ordered Hg0.25Cd0.75Te (space group P-43m, cubic) was studied in the study of doping limits (r²SCAN+rVV10, against HSE06's band edges), where its CBM energy minus n-type Fermi-level pinning energy equals -0.129 eV and its p-type doping limit above the VBM equals -0.15 eV.
Within the study of doping limits (r²SCAN, against HSE06's band edges), Be2N2Sr (space group I4/mcm, tetragonal) is found to have a CBM energy minus n-type Fermi-level pinning energy of -0.926 eV and a p-type doping limit above the VBM of 0.41 eV.
Within the study of doping limits (r²SCAN, against HSE06's band edges), SrP3 (space group C2/m) is found to have a CBM energy minus n-type Fermi-level pinning energy of -0.31 eV and a p-type doping limit above the VBM of -0.40 eV.
Within the study of doping limits (r²SCAN, against HSE06's band edges), CaN2Zr (space group R-3m, rhombohedral) is found to have a CBM energy minus n-type Fermi-level pinning energy of -1.07 eV and a p-type doping limit above the VBM of 0.55 eV.
Within the study of doping limits (r²SCAN+rVV10, against HSE06's band edges), BiSbTe3 (space group R3m) is found to have a CBM energy minus n-type Fermi-level pinning energy of 0.172 eV and a p-type doping limit above the VBM of -0.22 eV.
Within the study of doping limits (r²SCAN, against HSE06's band edges), O5TeZn2 (space group C2/c, monoclinic) is found to have a CBM energy minus n-type Fermi-level pinning energy of 0.01 eV.
Within the study of doping limits (r²SCAN, against HSE06's band edges), CsAlTiO4 (space group Imm2) is found to have a CBM energy minus n-type Fermi-level pinning energy of 1.21 eV.
Within the study of doping limits (r²SCAN+rVV10, against HSE06's band edges), Hg2CdTe3 (space group Cc) is found to have a CBM energy minus n-type Fermi-level pinning energy of -0.42 eV, a p-type doping limit above the VBM of -0.31 eV and a lower of the n-type and p-type doping limits of -0.42 eV.
Within the study of doping limits (r²SCAN, against HSE06's band edges), Ga2SnTe (space group I-42d, tetragonal) is found to have a CBM energy minus n-type Fermi-level pinning energy of 0.053 eV and a p-type doping limit above the VBM of -0.13 eV.
PdSe2O5 (space group C2/c) was studied in the study of doping limits (r²SCAN+rVV10, against HSE06's band edges), where its CBM energy minus n-type Fermi-level pinning energy equals 0.37 eV, its p-type doping limit above the VBM equals -0.27 eV and its lower of the n-type and p-type doping limits equals -0.27 eV.
HgCrO4 (space group Cmcm) was studied in the study of doping limits (r²SCAN, against HSE06's band edges), where its CBM energy minus n-type Fermi-level pinning energy equals 0.37 eV, its p-type doping limit above the VBM equals 0.94 eV and its lower of the n-type and p-type doping limits equals 0.37 eV.
LiBi3S5 (space group C2/m) was studied in the study of doping limits (r²SCAN+rVV10, against HSE06's band edges), where its CBM energy minus n-type Fermi-level pinning energy equals 0.41 eV, its p-type doping limit above the VBM equals 0.78 eV and its max(n-type doping limit below CBM, p-type doping limit above VBM) equals 0.78 eV.